Calculations on CeNbN3 [P21/m] with r²SCAN yield an average atomic basin volume of cerium from Bader analysis of 17.5 Å3, an average atomic basin volume of niobium from Bader analysis of 11.6 Å3 and an average atomic basin volume of nitrogen from Bader analysis of 16.2 Å3.
Calculations on La2YbRhO6 [P21/c, No. 14] with r²SCAN yield an average atomic basin volume of lanthanum from Bader analysis of 18.2 Å3, an average atomic basin volume of ytterbium from Bader analysis of 11.5 Å3, an average atomic basin volume of rhodium from Bader analysis of 11.7 Å3 and an average atomic basin volume of oxygen from Bader analysis of 12.6 Å3.
With r2SCAN+rVV10, we obtain for K2CuBr3 [Pnma] an average atomic basin volume of potassium from Bader analysis of 21.0 Å3, an average atomic basin volume of copper from Bader analysis of 15.9 Å3 and an average atomic basin volume of bromine from Bader analysis of 38.2 Å3.
Calculations on C14H28Eu2N4O24 [P-1, No. 2] with r2SCAN+rVV10 yield an average atomic basin volume of nitrogen from Bader analysis of 13.1 Å3, an average atomic basin volume of hydrogen from Bader analysis of 2.4 Å3, an average atomic basin volume of europium from Bader analysis of 14.3 Å3, an average atomic basin volume of carbon from Bader analysis of 7.3 Å3 and an average atomic basin volume of oxygen from Bader analysis of 17.3 Å3.
Calculations on C14H11O4Rb [C2/c] with r2SCAN+rVV10 yield an average atomic basin volume of rubidium from Bader analysis of 26.2 Å3, an average atomic basin volume of hydrogen from Bader analysis of 6.0 Å3, an average atomic basin volume of carbon from Bader analysis of 10.2 Å3 and an average atomic basin volume of oxygen from Bader analysis of 17.2 Å3.
With r²SCAN, we obtain for Zr2Ni3Si [P63/mmc] an average atomic basin volume of zirconium from Bader analysis of 13.6 Å3, an average atomic basin volume of nickel from Bader analysis of 13.9 Å3 and an average atomic basin volume of silicon from Bader analysis of 15.1 Å3.
Calculations on La3RhGa [C2/m, No. 12] with r²SCAN yield an average atomic basin volume of lanthanum from Bader analysis of 28.1 Å3, an average atomic basin volume of rhodium from Bader analysis of 28.3 Å3 and an average atomic basin volume of gallium from Bader analysis of 32.4 Å3.
Calculations on La3Zn3Si2 [Cmcm, No. 63] with r²SCAN yield an average atomic basin volume of lanthanum from Bader analysis of 24.8 Å3, an average atomic basin volume of zinc from Bader analysis of 22.1 Å3 and an average atomic basin volume of silicon from Bader analysis of 25.8 Å3.
With r²SCAN, we obtain for Ca6Mg3Ag [P21/m] an average atomic basin volume of calcium from Bader analysis of 19.6 Å3, an average atomic basin volume of magnesium from Bader analysis of 51.5 Å3 and an average atomic basin volume of silver from Bader analysis of 50.9 Å3.
With r2SCAN+rVV10, we obtain for C8H18Br4Si2 [P-1] an average atomic basin volume of silicon from Bader analysis of 9.5 Å3, an average atomic basin volume of carbon from Bader analysis of 9.6 Å3, an average atomic basin volume of hydrogen from Bader analysis of 7.2 Å3 and an average atomic basin volume of bromine from Bader analysis of 39.6 Å3.
Calculations on La4CNCl2 [P2/m, No. 10] with r²SCAN yield an average atomic basin volume of lanthanum from Bader analysis of 23.2 Å3, an average atomic basin volume of carbon from Bader analysis of 18.9 Å3, an average atomic basin volume of nitrogen from Bader analysis of 15.9 Å3 and an average atomic basin volume of chlorine from Bader analysis of 27.4 Å3.
Calculations on Sr3Cu2As4 [C2/m] with r²SCAN yield an average atomic basin volume of strontium from Bader analysis of 19.5 Å3, an average atomic basin volume of copper from Bader analysis of 18.0 Å3 and an average atomic basin volume of arsenic from Bader analysis of 30.1 Å3.
Calculations on Ca2Rh2CuSi3 [Amm2] with r²SCAN yield an average atomic basin volume of calcium from Bader analysis of 13.2 Å3, an average atomic basin volume of rhodium from Bader analysis of 20.2 Å3, an average atomic basin volume of copper from Bader analysis of 19.8 Å3 and an average atomic basin volume of silicon from Bader analysis of 18.1 Å3.
With r2SCAN+U, we obtain for KGaUCl6 [P-31c, No. 163] an average atomic basin volume of potassium from Bader analysis of 22.8 Å3, an average atomic basin volume of gallium from Bader analysis of 24.4 Å3, an average atomic basin volume of uranium from Bader analysis of 19.1 Å3 and an average atomic basin volume of chlorine from Bader analysis of 36.6 Å3.
Calculations on C6Br2F4 [P21/c, No. 14] with r2SCAN+rVV10 yield an average atomic basin volume of carbon from Bader analysis of 8.7 Å3, an average atomic basin volume of bromine from Bader analysis of 34.3 Å3 and an average atomic basin volume of fluorine from Bader analysis of 15.2 Å3.
With r²SCAN, we obtain for V2RhGa [I4/mmm] an average atomic basin volume of vanadium from Bader analysis of 11.5 Å3, an average atomic basin volume of rhodium from Bader analysis of 17.1 Å3 and an average atomic basin volume of gallium from Bader analysis of 13.6 Å3.
Calculations on nickel manganite [Fdd2, No. 43] with r2SCAN+U yield an average atomic basin volume of nickel from Bader analysis of 10.9 Å3, an average atomic basin volume of manganese from Bader analysis of 7.9 Å3 and an average atomic basin volume of oxygen from Bader analysis of 12.1 Å3.
With r²SCAN, we obtain for CaLa2HfP4 [P2/m] an average atomic basin volume of calcium from Bader analysis of 13.1 Å3, an average atomic basin volume of lanthanum from Bader analysis of 21.8 Å3, an average atomic basin volume of hafnium from Bader analysis of 14.6 Å3 and an average atomic basin volume of phosphorus from Bader analysis of 30.4 Å3.
With r²SCAN, we obtain for MoFeNiPt [I-4m2, No. 119] an average atomic basin volume of molybdenum from Bader analysis of 13.3 Å3, an average atomic basin volume of iron from Bader analysis of 10.6 Å3, an average atomic basin volume of nickel from Bader analysis of 11.2 Å3 and an average atomic basin volume of platinum from Bader analysis of 17.9 Å3.
Calculations on V2SiC [P63/mmc, No. 194] with r²SCAN yield an average atomic basin volume of vanadium from Bader analysis of 8.8 Å3, an average atomic basin volume of silicon from Bader analysis of 16.7 Å3 and an average atomic basin volume of carbon from Bader analysis of 10.5 Å3.
With r2SCAN+U+rVV10, we obtain for CoTeO4 [P2/m, No. 10] an average atomic basin volume of cobalt from Bader analysis of 9.8 Å3, an average atomic basin volume of tellurium from Bader analysis of 9.2 Å3 and an average atomic basin volume of oxygen from Bader analysis of 13.3 Å3.
With r²SCAN, we obtain for La3Cu4Al4 [I-43m] an average atomic basin volume of lanthanum from Bader analysis of 24.5 Å3, an average atomic basin volume of copper from Bader analysis of 26.0 Å3 and an average atomic basin volume of aluminum from Bader analysis of 12.5 Å3.
Calculations on Sc4Ru3Ag [P4/mmm, No. 123] with r²SCAN yield an average atomic basin volume of scandium from Bader analysis of 10.4 Å3, an average atomic basin volume of ruthenium from Bader analysis of 24.0 Å3 and an average atomic basin volume of silver from Bader analysis of 22.4 Å3.
With r2SCAN+U, we obtain for Na2VO(P2O7) [P4bm] an average atomic basin volume of sodium from Bader analysis of 9.8 Å3, an average atomic basin volume of vanadium from Bader analysis of 7.9 Å3, an average atomic basin volume of phosphorus from Bader analysis of 3.0 Å3 and an average atomic basin volume of oxygen from Bader analysis of 16.6 Å3.
With r²SCAN, we obtain for Sr3Cu8Sn4 [P63mc] an average atomic basin volume of strontium from Bader analysis of 19.2 Å3, an average atomic basin volume of copper from Bader analysis of 15.8 Å3 and an average atomic basin volume of tin from Bader analysis of 27.6 Å3.
Calculations on Sr2ScPd7P3 [I-4m2] with r²SCAN yield an average atomic basin volume of strontium from Bader analysis of 16.8 Å3, an average atomic basin volume of scandium from Bader analysis of 10.2 Å3, an average atomic basin volume of palladium from Bader analysis of 19.2 Å3 and an average atomic basin volume of phosphorus from Bader analysis of 17.9 Å3.
Calculations on Sc2NiPtC [P4/mmm, No. 123] with r²SCAN yield an average atomic basin volume of scandium from Bader analysis of 10.1 Å3, an average atomic basin volume of nickel from Bader analysis of 13.7 Å3, an average atomic basin volume of platinum from Bader analysis of 28.2 Å3 and an average atomic basin volume of carbon from Bader analysis of 12.2 Å3.
Calculations on CaCd3I8 [R-3m, No. 166] with r2SCAN+rVV10 yield an average atomic basin volume of calcium from Bader analysis of 14.2 Å3, an average atomic basin volume of cadmium from Bader analysis of 18.8 Å3 and an average atomic basin volume of iodine from Bader analysis of 46.5 Å3.
Calculations on Zn2MoO4(TeO3) [P21, No. 4] with r²SCAN yield an average atomic basin volume of zinc from Bader analysis of 9.8 Å3, an average atomic basin volume of molybdenum from Bader analysis of 10.8 Å3, an average atomic basin volume of tellurium from Bader analysis of 18.6 Å3 and an average atomic basin volume of oxygen from Bader analysis of 15.3 Å3.
Calculations on Ta4MoAs4 [I4/m, No. 87] with r²SCAN yield an average atomic basin volume of tantalum from Bader analysis of 14.7 Å3, an average atomic basin volume of molybdenum from Bader analysis of 15.9 Å3 and an average atomic basin volume of arsenic from Bader analysis of 22.4 Å3.
With r²SCAN, we obtain for HgBeS2 [Pmn21] an average atomic basin volume of mercury from Bader analysis of 22.8 Å3, an average atomic basin volume of beryllium from Bader analysis of 2.1 Å3 and an average atomic basin volume of sulfur from Bader analysis of 26.1 Å3.
Calculations on ErFeC2 [Amm2] with r²SCAN yield an average atomic basin volume of erbium from Bader analysis of 13.8 Å3, an average atomic basin volume of iron from Bader analysis of 12.1 Å3 and an average atomic basin volume of carbon from Bader analysis of 11.0 Å3.